Simulation summary

the product complex of the gas-phase protolysis Rh(EtCp)(cod) + HI → Rh(cod)I + EtCpH, singlet; EtCpH: 1-ethylcyclopentadiene, cod: 1,5-cyclooctadiene; PW6B95-D3(BJ)//ωB97X-D3(BJ) (remark: not checked against measurements); enthalpy at 298 K relative to the separated reactants -41.9 kJ/mol
zirconium nitride (Fm-3m), added Ga atom, on a N site, having kicked out the N atom; r2SCAN; Bader charge of Ga -0.92 e; magnetic moment of Ga 0 μB; relaxation volume 23.9 Å³; shortest Ga-N distance 1.85 Å